hexagonal GaN, S_N-Mn_Ga pair, charge 0, spin 5/2, about Cs symmetry, nucleus: S with 3 Ga at 2.23 to 2.25 Å and 1 Mn at 2.33 Å, part of the defect, 2.33 Å from the atom with the most spin by r²SCAN on HSE06 geometries (remark: the isotropic part lacks core polarization) → isotropic component of the sulfur-33 hyperfine interaction 7.05 MHz, ³³S anisotropic hf interaction constant b (A_parallel = a_iso + 2b) 0.81 MHz
V_S–NH complex near the a-Al2O3/monolayer MoS2 interface, defect depth 1.5 Å from interface 1, host monolayer MoS2 by r²SCAN+rVV10 (remark: one site in one model; not checked against measurements) → binding energy (positive if bound) relative to a free NH radical, charge 0 before and after 6.41 eV, binding energy (positive if bound) relative to a free NH radical (Fermi level at mid-gap of monolayer MoS2) 6.41 eV
(111)-oriented germanium in which every top surface atom carries one H atom, etch step (*Ge)GeH2F → *GeF + GeH2(g) (GeH2 leaving), periodic slab with a lateral area of 1.25 nm² by HSE06-D3(BJ)//r²SCAN+rVV10 (remark: r2SCAN+rVV10 missed its lab check on desorption) → rxn energy (to sep. products) 2.47 eV
substitutional N at the O site in a-InGaZnO with In:Ga:Zn = 1:4:1, site mean by hybrid DFT (HSE06) (remark: a learned potential made the glass; not checked against measurements, and a related check on crystals missed; a single hole may be bound too weakly) → effective electron–electron correlation energy U -0.01 eV
clean Pt(111) surface, adsorbed product of the step NH3 → NH2* + H* (NH3 dissociates at a bond to H), coverage = 0.94/nm2 by r²SCAN on r²SCAN+rVV10 geometries (remark: the program warned about the relaxation's electronic state; the product may have lower forms) → adsorbate-modified work function 5.14 eV
4H-SiC (P63mc), Ti on Si's site next to interstitial H, on the quasi-cubic site of Si, net spin 0 μB at charge +1 and 1 μB at charge 0 by hybrid DFT (HSE06) (remark: one charge is never the lowest (negative U); such values missed their lab check) → free-to-bound emission linewidth at 0 K (electron capture in charge state +1) 0.32 eV, FWHM at 0 K of the luminescence from hole capture by a centre of charge 0 0.30 eV
Ga2Se2Te monolayer, α-In2Se3 structure, selenium-gallium-tellurium-gallium-selenium from the bottom, in a form with sixfold metals and the middle anion centred (AbCaB), on its own relaxed lattice by DFT (r2SCAN) (remark: not checked against measurements; rough, as the gap is nearly or fully closed; the gap closes away from the polar form, so it's sensitive to the k-mesh; the polar form is unstable) → energy relative to the polar phase 186.60 meV per 5-atom cell
antipolar orthorhombic (Pbca) ZrO2 with Sr on 6.25% of the cation sites and W on 6.25% of the cation sites, stress-free, one quasi-random Zr28Sr2W2O64 cell by r²SCAN+rVV10 → effective coordination number of O 3.2, average bond length l_av of O 2.131 angstrom
Ni (Fm-3m, cubic), free-standing (110) slab, 0.49 nm thick,, 4-atomic-layer-thick film by RPBE on rescaled PBEsol geometries (remark: not checked against measurements) → excess energy with respect to bulk at 0 K 0.566 eV/atom, (E − E_bulk)/A at 0 K (A the nominal surface area) 2.03 J/m^2
cubic BN (F-43m) with Cd on 1.56% of the B sites (1.3×10²¹ cm⁻³), periodic array of neutral dopants, at the undoped r2SCAN lattice, no spin-orbit coupling by DFT (r2SCAN) (remark: not checked against measurements) → E_C(doped) − E_C(undoped) with the host cores aligned 0.081 eV, retained spectral weight at the conduction band minimum (CBM) 96 %, Cd contribution to the conduction band minimum 3.0 %, exchange splitting of the conduction band minimum (minority minus majority spin) 0.006 eV
In-Ga-Zn oxide (amorphous, 1:1:4 metal atomic ratio), Ga atom (bonded to 4 O; 3.74 Å from the defect) at an O vacancy holding one H (charge -1; as H on metal; the missing O was bonded to 1 In and 2 Zn; nearest metals Zn at 1.6 Å, Zn at 1.8 Å, In at 1.8 Å, Zn at 2.8 Å and In at 2.9 Å) by LAK on r²SCAN geometries (remark: such values missed their lab check; a learned potential made the glass; metals trap two of the electrons, and in HSE06 such forms are almost never as stable as charge +1; the sign means little, as η is near 1) → C_Q (e²qQ/h) of ⁷¹Ga 13.0 MHz
N2 Ta1 Ti1 (I41/amd, tetragonal) by DFT (r2SCAN) → formation energy per atom -1.48 eV/atom
6.25 cat.% Sr-doped tetragonal (P42/nmc) HfO2 with charge-compensating vacancies on 3.12% of the oxygen sites and the dopants filling consecutive cation planes perpendicular to the c axis of the polar phase, no applied stress or strain, modeled with a Hf30Sr2O62 cell by DFT (r2SCAN) (remark: the same calculation in r2SCAN+rVV10 missed its lab check; the tetragonal cell is distorted, and is tetragonal only on average) → ΔE vs. Pca2_1 11.7 meV per formula unit
the second intermediate in the aqueous cleavage of the Si-N bond of Si(NH2)F2-NHSiH3 (a cluster model of silicon nitride) by HO2⁻ (keeping its O-O bond), 3 further explicit waters, etchant at 1 mol/L, associative path; at this point: adduct by B3LYP-D4/C-PCM → Si–N_LG distance (LG: leaving group) 1.734 angstrom, length of the new Si-O bond 1.677 angstrom, angle between the newly formed bond and the leaving-group bond 125 deg
AlF2* → AlF* + F* on the Al-terminated Ni2Al3(10-11) surface by harmonic transition-state theory on r²SCAN+rVV10//rev-vdW-DF2 (remark: the same calculation in rev-vdW-DF2 missed its lab check on barriers) → lg(k_fwd/s⁻¹) at 200 °C 8.1, lg(k_fwd/s⁻¹) at 300 °C 8.9, lg(k_fwd/s⁻¹) at 400 °C 9.4, log10 of the reverse rate coefficient in s⁻¹ per surface site at 300 °C, for unit coverages of the reacting species 6.4
non-crystalline HfO2 bearing 6.7 surface OH groups per nm², reaction O-H* + InMe3 → O-InMe2* + CH4 (first ligand exchange), periodic cell with a 1.19 nm² cross section by r²SCAN+rVV10 (remark: one patch of a glass that a learned potential made; charges from the smooth valence density) → QTAIM charge on the reacting H atom at the transition state 0.45 e, QTAIM charge on the reacting In atom at the transition state 1.34 e, QTAIM charge on the reacting C atom at the transition state -0.35 e